{"formula": "rhombohedral InGaSe2", "sg": "R3m", "case": "atomically thin sheet, 3 layers thick", "xc": "DFT (PBEsol)", "computed min. direct gap [eV]": 0.791}
{"formula": "LiMn2InTe4", "sg": "I-42m", "xc": "HSEsol", "computed largest energy gap near the Fermi level [eV]": 2.309, "computed energy gap between occupied and unoccupied states [eV]": 2.309, "largest atomic spin magnetic moment [Bohr magnetons]": 4.422}
{"formula": "CdSiNSb", "sg": "P3m1", "case": "(11-20) surface, 9.8 Å film", "xc": "DFT (PBE)", "CBM depth below vacuum [eV]": 4.05}
{"formula": "1T-PtSe2", "sg": "P-3m1", "case": "sheet, 2 layers", "xc": "rev-vdW-DF2", "energy of cleavage [J m-2]": 0.41}